Relaxed structures from a DFT study of the gas-phase protolysis W(OH)3F3 + H2O → W(OH)4F2 + HF

They can include metastable forms and fragments. Learned potentials proposed many of the starting structures.

A free molecule (2 F, 4 H, 4 O and 1 W atoms, singlet), relaxed in ωB97X-D3(BJ):
11
pbc="F F F"
W -0.076 0.082 0.031
F 0.228 1.908 0.445
F -0.4 0.655 -1.769
O -1.927 0.272 0.15
H -2.491 0.543 -0.584
O -0.256 -1.771 -0.174
H 0.497 -2.366 -0.268
O 0.292 -0.163 1.854
H 0.503 0.599 2.408
O 1.693 -0.043 -0.609
H 1.937 0.284 -1.483

The reactants' complex (3 F, 5 H, 4 O and 1 W atoms, singlet), relaxed in ωB97X-D3(BJ):
13
pbc="F F F"
W 0.721 -0.039 -0.663
F -0.508 0.179 -2.067
F 2.142 -0.321 0.497
F 1.201 -1.677 -1.469
O 1.846 1.01 -1.72
H 1.722 1.284 -2.635
O -0.006 1.253 0.384
H -0.725 1.174 1.083
O -0.547 -1.199 0.237
H -0.583 -2.103 -0.1
O -1.874 0.475 1.979
H -1.704 0.349 2.921
H -1.684 -0.385 1.553
